Computed values

crystal, space group, method, result
MgYScCo2, I-4m2, DFT-PBEsol, elastic stiffness constant C33 165.2 GPa; elastic stiffness constant C44 27.56 GPa; Poisson's ratio (Voigt–Reuss–Hill average) 0.336; longitudinal wave speed cL in a polycrystal 5.123 km s⁻¹; S-wave velocity of the polycrystalline material 2.548 km s⁻¹; Debye characteristic temperature from elastic data 325.3 K
YAu5, P4/mmm, DFT-PBEsol, elastic stiffness constant C33 190.3 GPa; elastic stiffness constant C44 32.44 GPa; orientationally averaged unscreened plasma frequency 5.616 eV; ab-plane unscreened plasma frequency 5.730 eV; c-axis Drude plasma frequency 5.382 eV; directionally averaged resistivity–mean free path product 13.29 10⁻¹⁶ Ω m²